{"compound": "β-AlGaO3–β-Ga0.75Al1.25O3 heterointerface, pseudomorphic on β-Al0.25Ga1.75O3(−201)", "method": "a dielectric-dependent hybrid + SOC", "remark": "this method failed a lab check: barrier for holes", "valence-band offset (first layer minus the second layer) [eV]": 0.108}
{"compound": "P63/mcm Ti5Si3(10-10) on Pnma Ca2SiO4(010)", "method": "r2SCAN+rVV10", "remark": "this method failed a lab check: work of separation", "ideal work of separation (W_sep) [J/m2]": 1.44}
{"compound": "film of hexagonal niobium diboride (0001) on orthorhombic Sr3P4(100)", "method": "r2SCAN+rVV10", "shortest interfacial contact distance [Å]": 2.40, "dipole-induced potential shift at the interface [eV]": 0.68}
{"compound": "film of hexagonal Zr5Ge3(10-10) on cubic LaPt2(110)", "method": "r2SCAN+rVV10", "ideal work of separation (W_sep) [J/m2]": 4.04, "shortest interfacial contact distance [Å]": 2.48, "contact potential [eV]": 0.47}
{"compound": "Ni(111) on TiO2(001) (anatase structure)", "method": "r2SCAN+rVV10", "interlayer distance at the interface [Å]": 1.71}
{"compound": "film of rhombohedral antimony(0001) on cubic nickel monoaluminide (110)", "method": "r2SCAN+rVV10", "ideal work of separation (W_sep) [J/m2]": 1.04, "shortest interfacial contact distance [Å]": 2.46, "contact potential [eV]": -0.64}
{"compound": "film of hexagonal tantalum diboride (0001) on rhombohedral zinc hexafluorostannate (01-12)", "method": "r2SCAN+rVV10", "shortest interfacial contact distance [Å]": 2.00, "dipole-induced potential shift at the interface [eV]": -0.92}
{"compound": "barium stannate–Sr0.5Ca0.5Zr0.75Hf0.25O3 heterointerface, pseudomorphic on BaSnO3(001)", "method": "a dielectric-dependent hybrid + SOC", "valence-band offset (first layer minus the second layer) [eV]": -0.034, "calculated Eg(first layer) [eV]": 3.031, "calculated Eg(second layer) [eV]": 6.009}
{"compound": "scandium antimonide contact on AlGaN2(0001)", "method": "r2SCAN meta-GGA", "interfacial energy γ [J/m2]": -0.27}
{"compound": "chromium(100)/1L-MoTe2 junction", "method": "r2SCAN+rVV10 with HSE06 band edges", "remark": "the sheet didn't stay whole; this method failed a lab check: a barrier's change between two contacts, against spectra", "barrier height ΦBn [eV]": 0.68, "barrier height ΦBp [eV]": 0.696}
{"compound": "film of orthorhombic Hf3AlN(001) on hexagonal holmium(10-11)", "method": "r2SCAN+rVV10", "ideal work of separation (W_sep) [J/m2]": 2.79, "shortest interfacial contact distance [Å]": 2.43, "contact potential [eV]": 0.42}
{"compound": "RuO2 on 4H-SiC(0001)", "method": "r2SCAN with HSE06 band edges", "remark": "this method failed its lab check", "barrier height ΦBn [eV]": 1.75, "barrier height ΦBp [eV]": 1.38}
{"compound": "TiSi(111)/Si(001) interface with Se substituted for Si", "system": "1.12×10¹⁴ per cm²", "method": "r2SCAN meta-GGA", "remark": "an idealized interface; this method failed its lab check", "E(Si site, interior of Si) − E(main interface site) [eV]": 2.56, "relative energy (Si site in the 7th atomic layer of Si vs. main interface site) [eV]": 2.48, "ΔE (substituting for Si in Si atomic layer 3, relative to the main interface site) [eV]": 1.42, "energy with respect to the main interfacial site when replacing Si in the first atomic layer of silicon [eV]": 0.99, "E(X_Si, interface) − E(X, main interface site) [eV]": 0.00, "relative energy (Si site in the 2nd atomic layer of TiSi vs. main interface site) [eV]": 0.70}
{"compound": "interfacial Se_P in TiN(001)/InP(001)", "system": "1.43×10¹⁴ per cm²", "method": "r2SCAN meta-GGA", "remark": "a lone dopant may differ; an idealized interface; this method failed its lab check on Si and Ge", "energy for P-site substitution in the InP interior with respect to the main interfacial site [eV]": 1.31, "E(P site, 7th InP atomic layer) − E(main interface site) [eV]": 1.16, "relative energy ΔE at the substitutional P site in the third atomic layer of InP (main interface site taken as zero) [eV]": 0.84, "energy difference ΔE for P-site substitution in the first InP atomic layer, measured from the main interface site [eV]": 0.00}
{"compound": "BaZrO3/SrZr0.75Hf0.25O3 on BaZrO3(001)", "method": "a dielectric-dependent hybrid + SOC", "valence-band offset (first layer minus the second layer) [eV]": 0.194, "calculated Eg(first layer) [eV]": 5.163, "calculated Eg(second layer) [eV]": 5.846}
{"compound": "PtSn2 contact on aluminum nitride (000-1)", "method": "r2SCAN meta-GGA", "interfacial energy γ [J/m2]": 1.86}
{"compound": "film of tetragonal Y2BiO2(103) on trigonal CaCd2As2(0001)", "method": "r2SCAN+rVV10", "remark": "this method failed a lab check: work of separation", "ideal work of separation (W_sep) [J/m2]": 0.92}
{"compound": "P4/mmm FePt(101) on Pm-3m TmMg(111)", "method": "r2SCAN+rVV10", "ideal work of separation (W_sep) [J/m2]": 3.23, "shortest interfacial contact distance [Å]": 2.68, "contact potential [eV]": 1.91}
{"compound": "film of WC-type zirconium monotelluride (10-10) on cubic scandium fluoride (110)", "method": "r2SCAN+rVV10", "remark": "this method failed a lab check: work of separation", "ideal work of separation (W_sep) [J/m2]": 0.52}
{"compound": "Fm-3m TiN(100) on C2/c Bi2Se3O10(11-1)", "method": "r2SCAN+rVV10", "remark": "this method failed a lab check: work of separation", "ideal work of separation (W_sep) [J/m2]": 1.18}
{"compound": "P63/mcm Ti5Si3(10-10) on F-43m AlSb(110)", "method": "r2SCAN+rVV10 with HSE06 band edges", "remark": "this method failed a lab check: a barrier's change between two metals on one substrate", "barrier height ΦBn [eV]": 1.10, "barrier height ΦBp [eV]": 0.45}
{"compound": "film of tetragonal strontium tungstate (001) on monoclinic arsenic telluride (001)", "method": "r2SCAN+rVV10", "ideal work of separation (W_sep) [J/m2]": 0.29, "shortest interfacial contact distance [Å]": 2.91, "dipole-induced potential shift at the interface [eV]": -0.02}
{"compound": "Ag(001) on LiNbO3(11−20) (lithium niobate structure)", "method": "r2SCAN+rVV10", "remark": "this method failed a lab check: a work of adhesion's change between two substrates", "separation work [J/m2]": 0.60, "metal–substrate work of adhesion Wa (not exceeding 2σ_metal) [J/m2]": 0.60, "contact angle [deg]": 122}
{"compound": "Pm-3n Nb3Ge(100) on P-3m1 Ta2C(0001)", "method": "r2SCAN+rVV10", "ideal work of separation (W_sep) [J/m2]": 4.88, "shortest interfacial contact distance [Å]": 2.73, "contact potential [eV]": -0.95}
{"compound": "film of tetragonal niobium phosphide (103) on rhombohedral yttrium oxyfluoride (0001)", "method": "r2SCAN+rVV10", "shortest interfacial contact distance [Å]": 2.12, "dipole-induced potential shift at the interface [eV]": 1.26}
{"compound": "orthorhombic InGaN2(100) [wurtzite (11-20)] grown on tetragonal AlInAs2(112) [zincblende (110)]", "method": "r2SCAN+rVV10 with HSE06 band edges", "valence-band offset (film minus the substrate) [eV]": -0.67, "conduction-band offset (film minus the substrate) [eV]": -0.48}
{"compound": "cubic niobium nitride (100)/rhombohedral alumina(01-12) interface", "method": "r2SCAN+rVV10 with HSE06 band edges", "remark": "this method failed a lab check: a barrier's change between two metals on one substrate", "barrier height ΦBn [eV]": 3.59, "barrier height ΦBp [eV]": 4.60}
{"compound": "monolayer Sb2Te3 on Pd(111)", "method": "r2SCAN+rVV10 with HSE06 band edges", "remark": "this method failed a lab check: a barrier's change between two contacts, against spectra", "barrier height ΦBn [eV]": 0.013, "barrier height ΦBp [eV]": 0.721}
{"compound": "film of tetragonal magnesium fluoride (110) on cubic tantalum carbide (100)", "method": "r2SCAN+rVV10", "remark": "an idealized interface; this method failed its lab check", "ion-clamped inverse interfacial capacitance Ci⁻¹ [m²/F]": -0.3, "clamped-ion equivalent oxide thickness change ΔEOT [Å]": -0.1}
{"compound": "film of silicon carbide (110) [F-43m] on rutile cobalt(II) fluoride (110)", "method": "r2SCAN+rVV10", "ideal work of separation (W_sep) [J/m2]": 2.03, "shortest interfacial contact distance [Å]": 1.72, "dipole-induced potential shift at the interface [eV]": 0.04}
{"compound": "largely disordered BaNi on top of amorphous zirconia", "method": "r2SCAN meta-GGA", "remark": "a learned potential made the glass", "workfunction of the detached gate metal [eV]": 2.478, "unrelaxed interfacial separation energy per unit area [J/m2]": 3.081}
{"compound": "film of monoclinic Ta2Te3(20-1) on orthorhombic strontium carbonate (101)", "method": "r2SCAN+rVV10", "remark": "this method failed a lab check: work of separation", "ideal work of separation (W_sep) [J/m2]": 0.32}